1. Pb₂VO(SeO₃)₃ (P2₁/c, no. 14): r²SCAN+U volume 14.9 Å³ per atom
2. ZnGaAlTe₃Se (P1, no. 1): r²SCAN+rVV10 shear modulus 23.5 GPa, Young's modulus (Y) 58.7 GPa, Poisson coefficient 0.25, D_calc 5.17 g/cm^3, hydrostatic bulk modulus 38.8 GPa, universal anisotropy 0.91
3. CaAu₈Zn₂ (C2/m, no. 12): r²SCAN L* (CIELAB colour) 87, CIELAB a* -1, CIELAB b* (+ yellow, − blue) 5, C* (CIELAB color) 5
4. Y6SbTe5 (C2/m): r²SCAN+rVV10 shortest Y–Sb distance 3.00 angstrom, shortest Y–Te distance 3.07 angstrom